- gallium zinc oxide (amorphous, 1 Ga per 5 Zn), O atom (bonded to 1 Ga and 3 Zn; 3.86 Å from the defect) at an O vacancy (charge +2; the missing O was bonded to 1 Ga and 2 Zn; nearest metals Zn at 2.3 Å, Zn at 2.6 Å, Zn at 2.7 Å, Zn at 2.7 Å and Ga at 3.1 Å): r²SCAN (remark: not checked against measurements; a learned potential made the glass; includes a lasting rearrangement of the glass; without the cell's charged background, about 0.2 eV higher per unit of positive charge; with the core hole its sign may differ) initial-state O 1s binding-energy shift (relative to its element's mean in the defect-free film) 0.39 eV, initial-state O 1s binding-energy shift (relative to the same atom without the defect) 0.01 eV
- amorphous InGaZnO4 (cooled at 270 K/ps), O atom (bonded to 2 In and 1 Ga; to 3 In and 1 Ga without the defect; 2.34 Å from the defect) at an O vacancy holding two H (charge 0; as two H on metals; the missing O was bonded to 2 In and 1 Ga; nearest metals Ga at 1.8 Å, In at 2.3 Å, Zn at 2.8 Å, In at 2.9 Å and Zn at 3.5 Å): r²SCAN (remark: not checked against measurements; a learned potential made the glass; includes a lasting rearrangement of the glass; with the core hole its sign may differ) initial-state O 1s binding-energy shift (relative to its element's mean in the defect-free film) 0.25 eV, initial-state O 1s binding-energy shift (relative to the same atom without the defect) -0.14 eV
- a-InGaZnO (In:Ga:Zn = 1:4:1), O atom (bonded to 3 Ga; 2.96 Å from the defect) at an O vacancy (charge 0; the missing O was bonded to 3 Ga; nearest metals Ga at 1.4 Å, Ga at 1.6 Å, Ga at 2.1 Å, Ga at 2.8 Å and Ga at 3.4 Å): r²SCAN (remark: not checked against measurements; a learned potential made the glass; with the core hole its sign may differ) initial-state O 1s binding-energy shift (relative to its element's mean in the defect-free film) 0.22 eV, initial-state O 1s binding-energy shift (relative to the same atom without the defect) 0.00 eV
- a-InGaZnO (In:Ga:Zn = 2:1:2), O atom (bonded to 2 In and 1 Ga; 2.59 Å from the defect) at interstitial H (charge -1; as a hydroxyl; nearest metals Zn at 2.6 Å, In at 2.7 Å, In at 2.7 Å, In at 2.8 Å and Zn at 3.0 Å): r²SCAN (remark: not checked against measurements; a learned potential made the glass; metals trap two of the electrons, and in HSE06 such forms are almost never as stable as charge +1; includes a lasting rearrangement of the glass; without the cell's charged background, about 0.2 eV higher per unit of positive charge; with the core hole its sign may differ) initial-state O 1s binding-energy shift (relative to its element's mean in the defect-free film) -0.24 eV, initial-state O 1s binding-energy shift (relative to the same atom without the defect) -0.28 eV
- a-InGaZnO (In:Ga:Zn = 1:3:6), O atom (bonded to 2 Ga and 1 Zn; 3.42 Å from the defect) at an O vacancy (charge 0; the missing O was bonded to 1 Ga and 3 Zn; nearest metals Zn at 1.5 Å, Zn at 1.6 Å, Zn at 1.9 Å, Ga at 2.6 Å and Zn at 3.1 Å): r²SCAN (remark: not checked against measurements; a learned potential made the glass; includes a lasting rearrangement of the glass; with the core hole its sign may differ) initial-state O 1s binding-energy shift (relative to its element's mean in the defect-free film) 0.18 eV, initial-state O 1s binding-energy shift (relative to the same atom without the defect) 0.08 eV
- a-InGaZnO (In:Ga:Zn = 2:1:1), O atom (bonded to 2 In, 1 Ga and 1 Zn; 3.92 Å from the defect) at an O vacancy (charge +2; the missing O was bonded to 2 In and 1 Zn; nearest metals In at 2.5 Å, In at 2.5 Å, Zn at 2.6 Å, Ga at 2.7 Å and Ga at 3.4 Å): r²SCAN (remark: not checked against measurements; a learned potential made the glass; without the cell's charged background, about 0.2 eV higher per unit of positive charge; with the core hole its sign may differ) initial-state O 1s binding-energy shift (relative to its element's mean in the defect-free film) 0.21 eV, initial-state O 1s binding-energy shift (relative to the same atom without the defect) 0.17 eV
- indium gallium oxide (amorphous, 1 In per 1 Ga), O atom (bonded to 2 In and 2 Ga; to 1 In and 2 Ga without the defect; 2.61 Å from the defect) at an O vacancy (charge +2; the missing O was bonded to 2 In and 1 Ga; nearest metals Ga at 2.5 Å, In at 2.5 Å, In at 2.6 Å, Ga at 2.7 Å and In at 3.4 Å): r²SCAN (remark: not checked against measurements; a learned potential made the glass; without the cell's charged background, about 0.2 eV higher per unit of positive charge; with the core hole its sign may differ) initial-state O 1s binding-energy shift (relative to its element's mean in the defect-free film) 0.61 eV, initial-state O 1s binding-energy shift (relative to the same atom without the defect) 0.26 eV
- a-InGaZnO (In:Ga:Zn = 1:1:4), O atom (bonded to 1 Ga and 3 Zn; 3.31 Å from the defect) at an O vacancy holding one H (charge -1; as H on metal; the missing O was bonded to 1 In, 1 Ga and 2 Zn; nearest metals Zn at 1.6 Å, In at 1.6 Å, Zn at 2.1 Å, Zn at 2.4 Å and Ga at 2.9 Å): r²SCAN (remark: not checked against measurements; a learned potential made the glass; it may ionize in a larger cell; metals trap two of the electrons, and in HSE06 such forms are almost never as stable as charge +1; without the cell's charged background, about 0.2 eV higher per unit of positive charge; with the core hole its sign may differ) initial-state O 1s binding-energy shift (relative to its element's mean in the defect-free film) 0.60 eV, initial-state O 1s binding-energy shift (relative to the same atom without the defect) 0.12 eV
- amorphous In-Ga oxide (In:Ga = 1:2), O atom (bonded to 2 In and 1 Ga; 3.89 Å from the defect) at an O vacancy (charge +2; the missing O was bonded to 2 In and 1 Ga; nearest metals Ga at 2.1 Å, In at 2.4 Å, In at 2.7 Å, Ga at 3.0 Å and Ga at 3.4 Å): r²SCAN (remark: not checked against measurements; a learned potential made the glass; without the cell's charged background, about 0.2 eV higher per unit of positive charge; with the core hole its sign may differ) initial-state O 1s binding-energy shift (relative to its element's mean in the defect-free film) 0.08 eV, initial-state O 1s binding-energy shift (relative to the same atom without the defect) 0.26 eV
- amorphous In-Ga-Zn oxide (In:Ga:Zn = 3:1:1), O atom (bonded to 2 In and 2 Zn; 3.83 Å from the defect) at interstitial H (charge -1; as H on metal; nearest metals Ga at 1.7 Å, In at 1.8 Å, Zn at 2.7 Å, In at 3.2 Å and In at 3.3 Å): r²SCAN (remark: not checked against measurements; a learned potential made the glass; usually not the lowest form at this charge; without the cell's charged background, about 0.2 eV higher per unit of positive charge; with the core hole its sign may differ) initial-state O 1s binding-energy shift (relative to its element's mean in the defect-free film) -0.22 eV, initial-state O 1s binding-energy shift (relative to the same atom without the defect) -0.03 eV
- gallium zinc oxide (amorphous, 1 Ga per 2 Zn), O atom (bonded to 1 Ga and 3 Zn; 3.38 Å from the defect) at interstitial H (charge +1; as a hydroxyl; nearest metals Zn at 2.3 Å, Zn at 2.4 Å, Ga at 2.5 Å, Zn at 2.5 Å and Zn at 2.6 Å): r²SCAN (remark: not checked against measurements; a learned potential made the glass; without the cell's charged background, about 0.2 eV higher per unit of positive charge; with the core hole its sign may differ) initial-state O 1s binding-energy shift (relative to its element's mean in the defect-free film) 0.29 eV, initial-state O 1s binding-energy shift (relative to the same atom without the defect) 0.07 eV
- indium gallium oxide (amorphous, 1 In per 5 Ga), O atom (bonded to 1 In and 2 Ga; to 3 Ga without the defect; 4.00 Å from the defect) at interstitial H (charge -1; as a hydroxyl; nearest metals Ga at 2.5 Å, Ga at 2.5 Å, Ga at 2.7 Å, Ga at 3.0 Å and Ga at 3.1 Å): r²SCAN (remark: not checked against measurements; a learned potential made the glass; metals trap two of the electrons, and in HSE06 such forms are almost never as stable as charge +1; includes a lasting rearrangement of the glass; without the cell's charged background, about 0.2 eV higher per unit of positive charge; with the core hole its sign may differ) initial-state O 1s binding-energy shift (relative to its element's mean in the defect-free film) -0.21 eV, initial-state O 1s binding-energy shift (relative to the same atom without the defect) -0.31 eV
- a-InGaZnO (In:Ga:Zn = 4:1:1), O atom (bonded to 3 In and 1 Ga; to 2 In and 1 Ga without the defect; 3.67 Å from the defect) at an O vacancy (charge +2; the missing O was bonded to 2 In and 1 Ga; nearest metals In at 2.1 Å, In at 2.2 Å, Ga at 2.2 Å, In at 3.2 Å and In at 3.9 Å): r²SCAN (remark: not checked against measurements; a learned potential made the glass; without the cell's charged background, about 0.2 eV higher per unit of positive charge; with the core hole its sign may differ) initial-state O 1s binding-energy shift (relative to its element's mean in the defect-free film) 0.26 eV, initial-state O 1s binding-energy shift (relative to the same atom without the defect) 0.12 eV
- amorphous Ga-Zn oxide (Ga:Zn = 5:1), O atom (bonded to 3 Ga; 3.38 Å from the defect) at interstitial H (charge +1; as a hydroxyl; nearest metals Ga at 2.4 Å, Zn at 2.4 Å, Ga at 2.6 Å, Ga at 3.1 Å and Ga at 3.2 Å): r²SCAN (remark: not checked against measurements; a learned potential made the glass; without the cell's charged background, about 0.2 eV higher per unit of positive charge; with the core hole its sign may differ) initial-state O 1s binding-energy shift (relative to its element's mean in the defect-free film) -0.12 eV, initial-state O 1s binding-energy shift (relative to the same atom without the defect) 0.14 eV
- a-InGaZnO (In:Ga:Zn = 10:1:1), O atom (bonded to 3 In and 1 Zn; 3.92 Å from the defect) at an O vacancy holding one H (charge +1; as H on metal; the missing O was bonded to 4 In; nearest metals In at 2.2 Å, In at 2.2 Å, In at 2.5 Å, In at 3.1 Å and Zn at 3.4 Å): r²SCAN (remark: not checked against measurements; a learned potential made the glass; without the cell's charged background, about 0.2 eV higher per unit of positive charge; with the core hole its sign may differ) initial-state O 1s binding-energy shift (relative to its element's mean in the defect-free film) 0.43 eV, initial-state O 1s binding-energy shift (relative to the same atom without the defect) 0.08 eV
- a-InGaZnO (In:Ga:Zn = 5:1:6), O atom (bonded to 2 In, 1 Ga and 1 Zn; 2.55 Å from the defect) at an O vacancy (charge +2; the missing O was bonded to 3 In and 1 Zn; nearest metals In at 2.4 Å, In at 2.5 Å, Zn at 2.7 Å, In at 2.9 Å and Zn at 3.1 Å): r²SCAN (remark: not checked against measurements; a learned potential made the glass; without the cell's charged background, about 0.2 eV higher per unit of positive charge; with the core hole its sign may differ) initial-state O 1s binding-energy shift (relative to its element's mean in the defect-free film) 0.50 eV, initial-state O 1s binding-energy shift (relative to the same atom without the defect) 0.24 eV
- amorphous Ga2O3, O atom (bonded to 3 Ga; 2.76 Å from the defect) at interstitial H (charge -1; as a hydroxyl; nearest metals Ga at 2.4 Å, Ga at 2.6 Å, Ga at 2.7 Å, Ga at 2.8 Å and Ga at 2.9 Å): r²SCAN (remark: not checked against measurements; a learned potential made the glass; metals trap two of the electrons, and in HSE06 such forms are almost never as stable as charge +1; includes a lasting rearrangement of the glass; without the cell's charged background, about 0.2 eV higher per unit of positive charge; with the core hole its sign may differ) initial-state O 1s binding-energy shift (relative to its element's mean in the defect-free film) -0.38 eV, initial-state O 1s binding-energy shift (relative to the same atom without the defect) -0.25 eV
- a-InGaZnO (In:Ga:Zn = 1:1:2), O atom (bonded to 2 In and 1 Zn; 3.10 Å from the defect) at an O vacancy holding one H (charge -1; as H on metal; the missing O was bonded to 1 Ga and 2 Zn; nearest metals Zn at 1.6 Å, Zn at 1.9 Å, Ga at 2.0 Å, Zn at 2.9 Å and Ga at 3.3 Å): r²SCAN (remark: not checked against measurements; a learned potential made the glass; it may ionize in a larger cell; metals trap two of the electrons, and in HSE06 such forms are almost never as stable as charge +1; without the cell's charged background, about 0.2 eV higher per unit of positive charge; with the core hole its sign may differ) initial-state O 1s binding-energy shift (relative to its element's mean in the defect-free film) -0.78 eV, initial-state O 1s binding-energy shift (relative to the same atom without the defect) -0.13 eV
- a-InGaZnO (In:Ga:Zn = 1:3:2), O atom (bonded to 1 In, 1 Ga and 1 Zn; 3.56 Å from the defect) at interstitial H (charge +1; as a hydroxyl; nearest metals Zn at 2.5 Å, In at 2.7 Å, Zn at 2.8 Å, Ga at 3.0 Å and Zn at 3.0 Å): r²SCAN (remark: not checked against measurements; a learned potential made the glass; without the cell's charged background, about 0.2 eV higher per unit of positive charge; with the core hole its sign may differ) initial-state O 1s binding-energy shift (relative to its element's mean in the defect-free film) 0.06 eV, initial-state O 1s binding-energy shift (relative to the same atom without the defect) 0.12 eV
- amorphous In-Zn oxide (In:Zn = 1:1), O atom (bonded to 4 Zn; 3.12 Å from the defect) at an O vacancy (charge 0; the missing O was bonded to 3 In and 1 Zn; nearest metals Zn at 1.9 Å, In at 2.1 Å, In at 2.2 Å, In at 2.7 Å and Zn at 3.3 Å): r²SCAN (remark: not checked against measurements; a learned potential made the glass; the structure isn't a minimum in HSE06; it may ionize in a larger cell; with the core hole its sign may differ) initial-state O 1s binding-energy shift (relative to its element's mean in the defect-free film) -0.09 eV, initial-state O 1s binding-energy shift (relative to the same atom without the defect) 0.16 eV
- amorphous In-Ga-Zn oxide (In:Ga:Zn = 3:2:1), O atom (bonded to 2 In, 1 Ga and 1 Zn; 3.23 Å from the defect) at an O vacancy (charge +2; the missing O was bonded to 4 In; nearest metals In at 2.4 Å, In at 2.6 Å, In at 2.6 Å, In at 2.7 Å and Ga at 3.8 Å): r²SCAN (remark: not checked against measurements; a learned potential made the glass; without the cell's charged background, about 0.2 eV higher per unit of positive charge; with the core hole its sign may differ) initial-state O 1s binding-energy shift (relative to its element's mean in the defect-free film) -0.13 eV, initial-state O 1s binding-energy shift (relative to the same atom without the defect) 0.15 eV
- gallium zinc oxide (amorphous, 2 Ga per 1 Zn), interstitial H (charge -1): r²SCAN (remark: not checked against measurements; a learned potential made the glass; without the cell's charged background, about 0.2 eV higher per unit of positive charge; with the core hole its sign may differ; most sites include a lasting rearrangement of the glass; most sites probably have a lower form) initial-state O 1s binding-energy shift (averaged over the O within 4 Å of the defect, relative to the same atoms without it, mean over 6 sites) -0.04 eV, initial-state O 1s binding-energy shift (averaged over the O within 4 Å of the defect, relative to the same atoms without it, lowest of 6 sites) -0.20 eV, initial-state O 1s binding-energy shift (averaged over the O within 4 Å of the defect, relative to the same atoms without it, highest of 6 sites) 0.15 eV
- a-InGaZnO (In:Ga:Zn = 5:1:3), O atom (bonded to 2 In, 1 Ga and 1 Zn; 3.99 Å from the defect) at an O vacancy holding one H (charge +1; as H on metal; the missing O was bonded to 3 In and 1 Zn; nearest metals Zn at 1.8 Å, In at 2.2 Å, In at 2.3 Å, In at 2.5 Å and In at 3.6 Å): r²SCAN (remark: not checked against measurements; a learned potential made the glass; without the cell's charged background, about 0.2 eV higher per unit of positive charge; with the core hole its sign may differ) initial-state O 1s binding-energy shift (relative to its element's mean in the defect-free film) -0.10 eV, initial-state O 1s binding-energy shift (relative to the same atom without the defect) 0.03 eV
- indium gallium oxide (amorphous, 3 In per 1 Ga), O atom (bonded to 3 In; 2.50 Å from the defect) at an O vacancy holding two H (charge 0; as two H on metals; the missing O was bonded to 1 In and 2 Ga; nearest metals Ga at 1.9 Å, Ga at 2.0 Å, In at 2.3 Å, In at 3.2 Å and Ga at 3.2 Å): r²SCAN (remark: not checked against measurements; a learned potential made the glass; with the core hole its sign may differ) initial-state O 1s binding-energy shift (relative to its element's mean in the defect-free film) -0.61 eV, initial-state O 1s binding-energy shift (relative to the same atom without the defect) 0.08 eV
- amorphous In-Ga-Zn oxide (In:Ga:Zn = 4:2:3), O atom (bonded to 3 In and 1 Ga; to 2 In and 1 Ga without the defect; 2.97 Å from the defect) at interstitial H (charge +1; as a hydroxyl; nearest metals Zn at 2.4 Å, In at 2.5 Å, Zn at 2.6 Å, In at 2.7 Å and Ga at 3.0 Å): r²SCAN (remark: not checked against measurements; a learned potential made the glass; without the cell's charged background, about 0.2 eV higher per unit of positive charge; with the core hole its sign may differ) initial-state O 1s binding-energy shift (relative to its element's mean in the defect-free film) 0.55 eV, initial-state O 1s binding-energy shift (relative to the same atom without the defect) 0.23 eV
- amorphous In2O3, O atom (bonded to 3 In; 3.66 Å from the defect) at an O vacancy holding one H (charge +1; as H on metal; the missing O was bonded to 3 In; nearest metals In at 2.2 Å, In at 2.2 Å, In at 2.3 Å, In at 3.8 Å and In at 3.8 Å): r²SCAN (remark: not checked against measurements; a learned potential made the glass; without the cell's charged background, about 0.2 eV higher per unit of positive charge; with the core hole its sign may differ) initial-state O 1s binding-energy shift (relative to its element's mean in the defect-free film) 0.20 eV, initial-state O 1s binding-energy shift (relative to the same atom without the defect) 0.22 eV
- a-InGaZnO (In:Ga:Zn = 3:1:2), O atom (bonded to 2 In and 2 Zn; 3.30 Å from the defect) at an O vacancy (charge 0; the missing O was bonded to 1 In, 1 Ga and 2 Zn; nearest metals In at 1.4 Å, Zn at 1.8 Å, Zn at 2.6 Å, Ga at 3.0 Å and Ga at 3.6 Å): r²SCAN (remark: not checked against measurements; a learned potential made the glass; with the core hole its sign may differ) initial-state O 1s binding-energy shift (relative to its element's mean in the defect-free film) -0.17 eV, initial-state O 1s binding-energy shift (relative to the same atom without the defect) -0.03 eV